Computed values

MgHfO3 (R-3)
functional: PET-OMat-S (machine-learned potential)
softest optical mode frequency at q = 0 (negative if unstable): 121.3 cm^-1
κ<sub>l</sub>,avg (300 K): 7.251 W/mK
300 K lattice thermal conductivity (LTC) transverse to the c axis: 7.140 W/mK
phonon thermal conductivity along the c-axis at room temperature: 7.473 W/mK
mean κ<sub>lat</sub> of the monoisotopic crystal at room temperature: 7.296 W/mK

InSbSeTe<sub>2</sub> (C2/m, monoclinic)
functional: HSE12s
calculated band gap: 0.26 eV